Simulation summary

| formula | symmetry | theory | largest atomic moment [μB] | magnetisation [T] | size of the spin polarisation at Fermi level [%] | lead of parallel spins over the best other order [meV per magnetic atom] |
|---|---|---|---|---|---|---|
| Ni4H | Pm-3m | r2SCAN meta-GGA | 0.91 | 0.63 | 75 | 45 |
| MgTi3 | P63/mmc | r2SCAN meta-GGA | 1.09 | 0.00 | 0.00 | -26 |